1. transition state of the gas-phase ligand exchange Mo(CH2CHCH2)Cp(CO)2 + SiH2Cl2 → MoHCp(CO)2 + SiHCl2CH2CHCH2, on the singlet potential energy surface: ωB97X-D3(BJ) imaginary frequency ν‡ (absolute value) 286 cm-1, Mo···Si separation in the additional bonding contact between the reactants 2.88 Å, Mayer bond order of the additional Mo–Si bond between the two reactants 0.35, C···Si separation in the additional bonding contact between the reactants 2.68 Å, Mayer bond order of the additional C–Si bond between the two reactants 0.15, Hirshfeld fragment charge (first reactant) 0.26 e
2. ZrO2(-111) (monoclinic, clean surface), surface Zr atom (bonded to 6 O, and to I of the adsorbate; 1.4 Å below the adsorbate-free surface's top heavy atom; one of 4 alike) beside intact adsorbed HfI4, surface coverage 0.75 nm⁻²: HSE06 ΔSCF on r2SCAN+rVV10 geometries (remark: its lab check passed, but had no case like this; its calibration, in a metal, may not carry over; less sure for a transition metal in a compound) Zr 3d5/2 binding energy (referenced to the vacuum level of the adsorbate-free surface, calibrated to one measured line) 186.57 eV
3. ZB indium(III) phosphide, pair made of O on the P site and Si on the In site (O_P–Si_In), charge state 0: r2SCAN meta-GGA (remark: such values missed their lab check, which had only other elements; one k-point can split like atoms by about 0.3 eV) In 3d E_B(defective) − E_B(pristine) in the initial-state picture for an atom 4.3 Å from the defect centre 0.15 eV, P 2p E_B(defective) − E_B(pristine) in the initial-state picture for an atom 4.8 Å from the defect centre 0.11 eV, initial-state P 2p core-level shift (CLS) in binding energy vs. pristine bulk, mean over 2 atoms 5.3 Å from the defect centre -0.23 eV, In 3d E_B(defective) − E_B(pristine) in the initial-state picture for an atom 5.3 Å from the defect centre 0.24 eV, In 3d E_B(defective) − E_B(pristine) in the initial-state picture for an atom 6.2 Å from the defect centre -0.21 eV
4. the aqueous conversion of [Cu(C5HF6O2)(H2O)4]⁺ (octahedral, doublet, ligand bound by 2 carbonyl O) to [Cu(C5HF6O2)(H2O)2]⁺ (square planar, doublet, ligand bound by 2 carbonyl O), balanced by liquid water; ligand, in any protonation state: hexafluoroacetylacetonate: r2SCAN-D4/SMD//B3LYP-D4 with no outer waters (remark: not checked against measurements) standard free energy change ΔG° at 25 °C 16.7 kJ/mol
5. SiO2-covered Si3N4, O vacancy (charge -2; 0.4 Å into the amorphous SiO2 from the interface; nearest its centre are Si at 1.3 Å, Si at 1.4 Å and O at 2.2 Å) in a stack: PBEsol on HSE06 geometries (remark: atoms' shifts narrowly missed their lab check; one small model of the interface; the carrier is trapped on other atoms nearby) N 1s ΔBE due to the defect (initial state, single atom, r = 3.6 Å from the defect centre) -1.04 eV, initial-state Si 2p BE shift due to the defect for the atom with the lower of 2 distinct values 3.7 Å from its center -1.32 eV, defect-induced Si 2p core-level binding energy shift (initial-state approximation, single atom at 3.7 Å from the defect centre, higher-valued of 2 groups there) -0.95 eV, Si 2p ΔBE due to the defect (initial state, single atom, r = 3.8 Å from the defect centre) -0.75 eV, O 1s ΔBE due to the defect (initial state, single atom, r = 3.8 Å from the defect centre) -0.75 eV
6. W(110) with one threefold-site O atom per two top-layer W atoms (2×1 periodicity), surface W atom (bonded to 2 O and 10 W, and to Zn of the adsorbate; 1.2 Å below the adsorbate-free surface's top heavy atom) beside the adsorbed product of the step ZnEt2 → ZnEt* + Et*, surface coverage 0.88 nm⁻²: r2SCAN+rVV10 (remark: the product may have lower forms) shortest W–O bond length 2.05 Å, d_max(W–O) 2.09 Å, d_min(W–W) 2.64 Å, max. W-W bond distance 3.22 Å, length of the W-Zn bond to the adsorbed species 2.79 Å
7. amorphous mixed oxide of indium, gallium and zinc in the atomic proportions 2:1:1, In atom (bonded to 6 O; 3.62 Å from the defect) at interstitial H (charge -1; as H on metal; nearest metals In at 1.8 Å, In at 2.1 Å, In at 2.8 Å, Ga at 3.1 Å and In at 3.2 Å): HSE06 on r2SCAN geometries (remark: such values missed their lab check, which had only other elements; a learned potential made the glass; usually not the lowest form at this charge) C_Q(¹¹⁵In) 169 MHz
8. dissociation of adsorbed CH3OH into adsorbed CH2OH and H on O-precovered Rh(111) (11.9 O atoms per nm²), A = 1.01 nm²: r2SCAN+rVV10//rev-vdW-DF2 (remark: the same calculation in rev-vdW-DF2 missed its lab check on clean surfaces' barriers; the barrier may be too high, as the path starts above the reactants' lowest state; any barrier to entering the layer is left out; the slab's lower magnetic state isn't used) E_TS − E(gas-phase reactant) 0.06 eV
9. O2 dissociation (O2* → 2 O*) on Ir(111) with 1.2 preadsorbed Cp ligands per nm², A = 1.61 nm²: RPBE//rev-vdW-DF2 (remark: the clean surface's cell may differ in width) transition-state energy relative to that on the clean surface, both referenced to the gas phase -0.03 eV
10. α-cristobalite SiO2(101) surface with 4.9 single silanol groups per nm², band of the C-H stretch of CH bonded to two C and Hf (8 modes per cell) at the reacting site after the step O-H* + Hf(MeCp)2Me(OMe) → O-Hf(MeCp)2Me* + MeOH, simulation cell of 1.6 nm²: r2SCAN+rVV10 (remark: the product may have lower forms) mean bond distance of the stretching bonds 1.081 Å, Cartesian harmonic force constant k coupling the two atoms along their bond 33.6 eV/Å²
11. rhombohedral Bi2Te3 (R-3m), Ti on Bi's site: r2SCAN+rVV10 number of unpaired electrons per defect of charge +1 0.0, number of unpaired electrons per defect of charge 0 1, μ_Ti in the PAW sphere at defect charge state q = 0 0.94 Bohr magnetons
12. ceria (cerium dioxide), Pt on the Ce site (Pt_Ce), atoms exchanged with reservoirs of the pure elements: HSE06 hybrid DFT (remark: a hybrid suits this metal reservoir poorly; not checked against measurements) ΔH_f (E_F = E_VBM + E_g/2) 12.07 eV, most stable charge state with the Fermi level at midgap 0.00 e, ΔE_f(q = +2) with the Fermi energy at the VBM 8.94 eV, ΔE_f(q = 0) with the Fermi energy at the VBM 12.07 eV, ΔE_f(q = -2) with the Fermi energy at the VBM 16.06 eV
13. hexagonal gallium(III) nitride, N on the Ga site (N_Ga), charge -2, spin 1, about C1 symmetry, nucleus: N with 1 N at 1.27 Å and 2 Ga at 1.91 to 1.92 Å, 1.27 Å from the atom with the most spin: PBEsol on HSE06 geometries (remark: the state is in doubt; the ground state is unsure) ¹⁴N isotropic hyperfine coupling constant 5.37 MHz, ¹⁴N dipolar HFCC A_dip (A∥ = A_iso + 2A_dip) 7.77 MHz, e²Qq/h (¹⁴N) -1.64 MHz, N↑ − N↓ in the atom's Voronoi cell 0.530 electrons
14. the gas-phase oxidative addition Rh(C2H4)2(acac) + HF → RhH(C2H4)2(acac)F, acac: acetylacetonate: transition-state theory with Eckart tunneling on ωB97M-V//ωB97X-D3(BJ) (remark: this method missed its lab check on rates; may be far slower at low pressure) log10 of the reaction efficiency k/k_coll at 100 °C in the high-pressure limit -25.3, log10 of the reaction efficiency k/k_coll at 200 °C in the high-pressure limit -20.8, log10 of the reaction efficiency k/k_coll at 300 °C in the high-pressure limit -17.8, log10 of the reaction efficiency k/k_coll at 400 °C in the high-pressure limit -15.6
15. reaction SiH2I2* → SiH2I* + I* on Si-terminated C54-TiSi2(111) precovered with 3.9 (Cp) per nm², A = 1.82 nm²: RPBE//rev-vdW-DF2 (remark: the layer has a lower arrangement that the search missed; the barrier may be far too high, as the top wasn't joined to the reactant; any barrier to entering the layer is left out; no saddle, as the path falls straight to the products) apparent barrier along the proposed path, referenced to the gas-phase reactant 2.25 eV
16. InGaZnO4 (IGZO) (P2/m), Rh on the Ga site (Rh_Ga), Ga and Zn ordered in rows, charge -1, spin 1/2, about Cs symmetry, nucleus: O with 1 Ga at 1.81 Å, 2 Zn at 1.95 to 2.19 Å and 1 Rh at 2.09 Å, 2.09 Å from the atom with the most spin, mean of 2 alike: PBEsol on HSE06 geometries a_iso(¹⁷O) -0.38 MHz, A_dip(¹⁷O) (A∥ = A_iso + 2A_dip) -5.56 MHz, C_Q(¹⁷O) 4.21 MHz, N↑ − N↓ in the atom's Voronoi cell 0.040 electrons
17. diamond cubic Si (Fd-3m), Au on Si's site next to interstitial Na, charge +1, spin 1/2, about Cs symmetry, nucleus: Si with 4 Si at 2.33 to 2.36 Å, 2.33 Å from the atom with the most spin, mean of 2 alike: DD-PBE0 on HSE06 geometries (remark: the ground state is unsure; the isotropic part lacks core polarization) isotropic ²⁹Si hyperfine parameter A_iso -5.83 MHz, b(²⁹Si) (A∥ = a + 2b) -4.00 MHz
18. monoclinic HfO2 (P21/c), C on O's site next to Sc on Hf's site, in its lowest form at each charge: HSE06 hybrid DFT (remark: the supercell may bias an open shell's anisotropy; its two charges lie on unlike sites or axes; it may have changed its form; not checked against measurements) defect level E(+3/+2) − E_v, (001) biaxial strain of -2% 2.992 eV
19. H3PO4 etching step on SiF2-O in the SiF2O(SiH2O)3 ring model of SiO2, cleaving its Si-O bond in water, with 3 extra explicit water molecules and 1 M etchant, via an associative route: ωB97M-V/SMD//B3LYP-D4 (remark: this method missed its lab check) electronic energy of the reactant complex relative to the isolated reactants -56.4 kJ/mol, electronic energy of transition state 1 (silicon–oxygen bond formation) referenced to the infinitely separated reactants -51.7 kJ/mol, electronic energy of the first intermediate (adduct) relative to the separated reactants -51.7 kJ/mol, ΔE_el(separated reactants → adduct IM2) -23.7 kJ/mol, electronic energy change from the separated reactants to transition state 3 (Si-O bond dissociation) -16.5 kJ/mol, ΔE_elec of the product complex vs. separated reactants -28.9 kJ/mol
20. the reaction SiH3Cl* → SiH2Cl* + H* on Si-terminated TaSi2(10-12) precovered with 7.9 Br per nm², 1.53 nm² cell: harmonic transition-state theory on optB88-vdW//rev-vdW-DF2 (remark: the same calculation in rev-vdW-DF2 missed its lab check on clean surfaces' barriers; the layer has a lower arrangement that the search missed; the surface itself rearranges; may include a further rebuilding of the surface) common logarithm of the reaction probability per surface collision from the gas phase at 300 °C, layer blocking not included -12.5
21. (0001) face of β-Si3N4 bearing 6.0 NH2 and 6.0 NH per 100 Å², reaction N-H* + SnCl4 → N-SnCl3* + HCl (first ligand exchange), simulation cell of area 1.50 nm²: transition-state theory on r2SCAN+rVV10 (remark: this method missed its lab check on barriers) base-10 log of the elementary-step rate constant, in s⁻¹, from the adsorbed initial state at 400 °C 2.4
22. Co(CO)3(NO) adsorbed on the mixed aluminum/cobalt-terminated (110) face of CoAl already covered with 4.4 CO species per square nanometer, A = 0.91 nm²: rev-vdW-DF2 (remark: this method missed its lab check on clean surfaces; an adsorbed state may be short-lived) weakening of adsorption relative to the clean surface (positive if weaker) 0.23 eV
23. gas-phase formation of WOF3I and SiH2FI from WOF4 and SiH2I2 via ligand exchange: CCSD(T)//ωB97X-D3(BJ) (remark: not checked against measurements; its basis overbinds saddles with such heavy atoms, so the barrier is probably too low) activation enthalpy ΔH‡ at 298 K for the singlet pathway from isolated reactants 46.4 kJ/mol
24. amorphous mixed oxide of indium, gallium and zinc in the atomic proportions 3:1:2, In atom (neighbours O at 2.14, 2.23, 2.24, 2.24 and 2.42 Å; H at 1.81 Å; nearest metal Zn at 3.01 Å; 1.8 Å from the defect) at an O vacancy with one H 2.1 Å away (charge -1; as H on metal; the missing O was bonded to 3 In; the metals nearest to the vacant site are In at 1.8 Å, In at 2.1 Å, In at 2.5 Å, In at 3.7 Å and In at 3.7 Å): LAK on r2SCAN geometries (remark: such values missed their lab check, which had only other elements; a learned potential made the glass; the structure isn't a minimum in HSE06; it may ionize in a larger cell; metals trap two of the electrons, and in HSE06 such forms are almost never as stable as charge +1) C_Q(¹¹⁵In) 307 MHz, asymmetry parameter of the nuclear quadrupole interaction 0.54
25. amorphous oxide of In and Ga in the atomic ratio 1:1, O atom (neighbours Ga at 1.82 Å (which has 4 O), Ga at 2.01 Å (5 O), In at 2.16 Å (6 O), In at 2.20 Å (7 O)), quenched sample no. 8, free of defects, convolved with a 1 eV broadening function, energies calibrated on the observed peak of ZnO: r2SCAN with half a core hole (remark: such values missed their lab check; a learned potential made the glass) oxygen K-edge photoabsorption onset (defined by σ reaching 0.25 Mb) 532.82 eV, spectral centroid E_c of the oxygen K-edge absorption in the range 528 to 548 eV 539.25 eV, O K-edge XAS peak position (1st of 3 peaks) 534.5 eV, photon energy of O K-edge absorption peak 2 of 3 538.2 eV, position of the 3rd of 3 oxygen K-edge X-ray absorption peaks 543.8 eV
26. Al (aluminum) (Fm-3m), randomly placed Br atoms on Al sites, N_defects/N_sites = 2.9/100, static ions, directional average: PBEsol + Kubo-Greenwood (remark: many defects may have changed form on relaxing) residual resistivity ρ_0 10.6 μΩ·cm, specific residual resistivity of the defects ρ_0/c 3.7 μΩ cm per % of sites
27. zircon (ZrSiO4), pair made of F on the O site and P on the Si site (F_O–P_Si), +1 charge state, S = 1/2, symmetry close to Cs: r2SCAN on HSE06 geometries (remark: this charge is never the stable one) total fluorine spin population 0.00 electrons, total oxygen spin population 0.45 electrons, total phosphorus spin population 0.49 electrons, total silicon spin population 0.02 electrons, total zirconium spin population 0.03 electrons
28. the gas-phase reaction CH3NC(CH3)NCO → CH3NC(CH3)N + CO: CCSD(T)//PBE0-D3(BJ) (remark: not checked against measurements; the program warned about an electronic state; a species has a lower, rearranged form) molar reaction enthalpy at 298 K 299.6 kJ/mol
29. amorphous mixed oxide of indium, gallium and zinc in the atomic proportions 1:3:2, O atom (bonded to 1 In, 1 Ga and 1 Zn at 1.82 to 2.08 Å), defect-free, melt-quenched sample 8: HSE06 on r2SCAN geometries (remark: such values missed their lab check; a learned potential made the glass) C_Q (e²qQ/h) of ¹⁷O 4.61 MHz
30. B1 magnesia, pair made of N on the O site and a missing Mg atom (N_O–v_Mg), net charge +1, S = 1 spin state, roughly Cs-symmetric: r2SCAN on HSE06 geometries (remark: such values missed their lab check; not corrected for spin contamination) spin-spin contribution to the zero-field splitting D 41154 MHz, magnitude of the zero-field splitting parameter E (spin-spin contribution only) 211 MHz
31. the reaction CH3CH2NHCH3* → CH3CHNHCH3* + H* on Co/Si-terminated CoSi2(110): rev-vdW-DF2 (remark: this method missed its lab check) reaction barrier measured from the adsorbed reactant 0.92 eV, E_TS − E(gas-phase reactant) -0.32 eV
32. initially bare Ru(10-10), after adsorbing 2.2 N per nm², reaction N(g) → N(surface), 0.92 nm² cell: RPBE//r2SCAN+rVV10 (remark: r2SCAN+rVV10 missed its lab check; r2SCAN+rVV10's magnetism here may be an artefact) mean differential reaction energy over the range from zero to this coverage -5.37 eV